With DFT (r2SCAN), we obtain for V3Ir2Pt in P4/mmm (remark: metallic, and in good metals electrons carry most of the heat) a Pugh ratio (K/G) of 2.03, a longitudinal sound velocity of 5.48 km/s, a S-wave velocity VS of 2.99 km/s, a Debye sound velocity vD of 3.33 km/s, a Debye temperature θD of 414 K and an amorphous limit of the lattice thermal conductivity of 1.1 W/mK.
Calculations on Ba2Cu2US5 in C2/m, no. 12 with DFT (r2SCAN) yield a Pugh ratio (K/G) of 1.79, a longitudinal sound velocity of 4.13 km/s, a S-wave velocity VS of 2.34 km/s, a Debye sound velocity vD of 2.60 km/s, a Debye temperature θD of 270 K and an amorphous limit of the lattice thermal conductivity of 0.60 W/mK.